Calculated properties

formula; system; theory; remark; result
pristine GaN (10-10) facet; Ru atom (bonded to 9 C, and to Ga of the surface) of intact adsorbed RuCp2, coverage 1.01 per nm²; PBEsol ΔSCF on r²SCAN+rVV10 geometries; "not checked against measurements; partly dissociated, with a bond stretched by over 18%; less sure for a transition metal in a compound"; core-level Ru 3d5/2 binding-energy shift (relative to Ru bonded to 10 C in gaseous RuCp2) -0.40 eV
pristine RuAl (110) facet; Ru atom (bonded to 4 C, and to 2 Ru and 2 Al of the surface) of intact adsorbed (benzene)(1,3-cyclohexadiene)ruthenium, coverage 1.00 per nm²; r²SCAN ΔSCF on r²SCAN+rVV10 geometries; "its lab check passed, but had no case like this; partly dissociated, with a bond stretched by over 18%; at best metastable, as a reacted form is lower; less sure for a transition metal in a compound"; "ΔBE(Ru 3d5/2) vs. the substrate peak 0.78 eV; initial-state contribution to the Ru 3d5/2 core-level shift relative to the substrate peak 0.82 eV; ΔBE_final(Ru 3d5/2) vs. substrate peak -0.04 eV"
Si(110) slab with every first-layer Si singly terminated by H; Ru atom (bonded to 4 O) of intact adsorbed RuO4, coverage 0.80 per nm²; PBEsol ΔSCF on r²SCAN+rVV10 geometries; "not checked against measurements; at best metastable, as a reacted form is lower; a bond of the surface opens; less sure, as electrons probably drifted into a level that the hole pulls down; less sure for a transition metal in a compound"; shift in Ru 3d5/2 core ionisation energy relative to ruthenium attached to 4 O in RuO4 gas -6.63 eV
H–Ge(100)(2×1) with one Ge–H bond per dimer atom; "Ru atom (in HO3Ru; bonded to 3 O, and to 2 Ge of the surface) of reacted RuO4 (split into GeHO3Ru (with GeH from the slab, on Ge) and O (on Ge)), coverage 0.78 per nm²"; HSE06 ΔSCF on r²SCAN+rVV10 geometries; "not checked against measurements; other products may be lower; less sure, as electrons probably drifted into a level that the hole pulls down; less sure for a transition metal in a compound"; shift in Ru 3d5/2 core ionisation energy relative to ruthenium attached to 4 O in RuO4 gas -9.11 eV
bare NiSi(010), in the setting Pnma, whose b is the shortest axis; Ru atom (bonded to H and 6 C, and to 2 Si and Ni of the surface) of intact adsorbed Ru(EtCp)2, coverage 0.44 per nm²; PBEsol ΔSCF on r²SCAN+rVV10 geometries; "not checked against measurements; the thin slab distorts; the surface is metastable, as it has a lower form; partly dissociated, with a bond stretched by over 18%; less sure for a transition metal in a compound"; core-level Ru 3d5/2 binding-energy shift (relative to Ru bonded to 10 C in gaseous Ru(EtCp)2, after adding the adsorbate-free surface's work function) -0.73 eV